First-principles data

* Ga$_2$Hf$_2$C [R$\bar{3}$m]: PET-MAD-S 1.6 (machine-learned potential) lowest zone-center optical phonon frequency (negative if imaginary) 71.76 cm^-1
* Pb$_2$HfBaO$_6$ [P4mm]: MACE-MPA-0 (machine-learned potential) lowest zone-center optical phonon frequency (negative if imaginary) -75.02 cm^-1
* ZnHgSe2 [P-4m2]: PET-OMat-S (machine-learned potential) lowest zone-center optical phonon frequency (negative if imaginary) 18.91 cm^-1
* ordered SrNi$_2$Mg$_{1.5}$Zn$_{1.5}$ [P6/mmm]: PET-OMat-S (machine-learned potential) lowest zone-center optical phonon frequency (negative if imaginary) -27.88 cm^-1
* SnGaNi$_{12}$Fe$_2$ [I4/mmm]: PET-OMat-S (machine-learned potential) lowest zone-center optical phonon frequency (negative if imaginary) 106.0 cm^-1
* CuCo$_3$O [Pm$\bar{3}$m]: r2SCAN lowest zone-center optical phonon frequency (negative if imaginary) 132.0 cm^-1
* Co2AgSb4 [R-3m]: PBEsol lowest zone-center optical phonon frequency (negative if imaginary) 70.99 cm^-1
* In$_5$RuHf [P4/mmm]: PET-OMat-S (machine-learned potential) lowest zone-center optical phonon frequency (negative if imaginary) 70.19 cm^-1
* Al$_3$CuAgNi$_3$ [Pmm2]: SevenNet-0 (machine-learned potential) lowest zone-center optical phonon frequency (negative if imaginary) 68.94 cm^-1
* LaPdInGa2 [Imm2]: PET-OMat-S (machine-learned potential) lowest zone-center optical phonon frequency (negative if imaginary) 59.80 cm^-1
* Al$_2$Ti$_6$P [P$\bar{6}$2m]: PET-OMat-S (machine-learned potential) lowest zone-center optical phonon frequency (negative if imaginary) 147.2 cm^-1
* Pd$_7$Ta$_6$ [R$\bar{3}$m]: PET-OMat-S (machine-learned potential) lowest zone-center optical phonon frequency (negative if imaginary) 40.35 cm^-1
* alpha-niobium dioxide [I4$_1$/a]: HSE06 lowest zone-center optical phonon frequency (negative if imaginary) 75.55 cm^-1
* Al$_4$FeTi$_3$ [P4/mmm]: MACE-MPA-0 (machine-learned potential) lowest zone-center optical phonon frequency (negative if imaginary) 111.5 cm^-1
* Sr$_2$TeI$_2$ [R$\bar{3}$m]: SevenNet-0+D3(BJ) (machine-learned potential) lowest zone-center optical phonon frequency (negative if imaginary) 41.99 cm^-1
* Al$_4$CuCo$_2$ [I4/mmm]: EAM (force field) lowest zone-center optical phonon frequency (negative if imaginary) 85.36 cm^-1
* Ti$_3$S$_5$Te [P31m]: rev-vdW-DF2 lowest zone-center optical phonon frequency (negative if imaginary) 103.1 cm^-1
* CuAgCo$_5$ [I4mm]: PET-OMat-S (machine-learned potential) lowest zone-center optical phonon frequency (negative if imaginary) 74.82 cm^-1
* Pb$_3$SeTe$_2$ [P$\bar{3}$m1]: PET-OMat-S (machine-learned potential) lowest zone-center optical phonon frequency (negative if imaginary) 13.55 cm^-1
* CuPtBa$_2$ [P2$_1$/m]: HSE06 lowest zone-center optical phonon frequency (negative if imaginary) 35.52 cm^-1
* C$_{12}$H$_{24}$N$_2$Te$_2$ [P$\bar{1}$]: rVV10 lowest zone-center optical phonon frequency (negative if imaginary) 41.03 cm^-1
* Mg$_2$SnCa$_2$Se$_5$ [I4mm]: MACE-MPA-0 (machine-learned potential) lowest zone-center optical phonon frequency (negative if imaginary) 31.14 cm^-1
* Ir$_3$Ru$_{13}$ [P4/mmm]: PBEsol lowest zone-center optical phonon frequency (negative if imaginary) -198.6 cm^-1
* La4AuAg2In [R-3m]: PET-MAD-S 1.6 (machine-learned potential) lowest zone-center optical phonon frequency (negative if imaginary) 36.10 cm^-1
* Ti$_2$MgB$_6$ [P6/mmm]: PET-MAD-S 1.6 (machine-learned potential) lowest zone-center optical phonon frequency (negative if imaginary) 310.8 cm^-1
* Al$_5$Rh$_4$Nb [P4/mmm]: PET-OMAD-S (machine-learned potential) lowest zone-center optical phonon frequency (negative if imaginary) 75.33 cm^-1
* ZnIrSc$_2$ [Fm$\bar{3}$m]: r2SCAN lowest zone-center optical phonon frequency (negative if imaginary) 95.16 cm^-1
* RhCoAs$_2$ [Pmn2$_1$]: PBEsol lowest zone-center optical phonon frequency (negative if imaginary) 95.31 cm^-1
* Ag$_4$NiSc$_5$ [P4/mmm]: PET-OMat-S (machine-learned potential) lowest zone-center optical phonon frequency (negative if imaginary) 45.10 cm^-1
* AgGa5 [I4/mcm]: r2SCAN lowest zone-center optical phonon frequency (negative if imaginary) 17.42 cm^-1
* AlCu$_2$Co$_2$Rh [Imm2]: PET-OMat-S (machine-learned potential) lowest zone-center optical phonon frequency (negative if imaginary) -118.8 cm^-1
* BiNaKRb [P6$_3$mc]: PET-MAD-S 1.6 (machine-learned potential) lowest zone-center optical phonon frequency (negative if imaginary) 31.32 cm^-1